Computed values

When the (110) surface of ZrCu$_2$Zn in Fm$\bar{3}$m, no. 225 (10.8 Å film) is calculated with r2SCAN+D3(BJ), the specific surface energy is 2.24 J/m2.
We ran OFR2 on the (010) surface of Sr5CaZn6 in Cmmm (8.0 Å film) (remark: doubtful: it includes the strain energy of another functional's geometry) and found that its specific surface energy is 0.62 J/m2.
We ran PBEsol on the (110) surface of HfCrRuAl in F$\bar{4}$3m, no. 216 (6.6 Å film) and found that its specific surface energy is 2.45 J/m2.
When the (11$\bar{2}$0) surface of CdHg$_2$Zn$_2$Se$_5$ in R3m, no. 160 (8.4 Å film) is calculated with r²SCAN, the specific surface energy is 0.24 J/m2.
We ran r²SCAN on the (010) surface of TaNbMnB4 in Imm2 (8.0 Å film) (remark: doubtful) and found that its specific surface energy is 3.54 J/m2.
When the (100) surface of YbCr$_2$Si$_2$ in I4/mmm, no. 139 (3.7 Å film) is calculated with PBEsol+SOC, the specific surface energy is 2.00 J/m2.
When the (11$\bar{2}$0) surface of BaSrPtZn in R3m, no. 160 (4.4 Å film) is calculated with HSE06 (remark: doubtful: it includes the strain energy of another functional's geometry), the specific surface energy is 0.45 J/m2.
We ran PBEsol on the (110) surface of LaYAl$_2$ in P4/mmm, no. 123 (10.3 Å film) and found that its specific surface energy is 1.07 J/m2.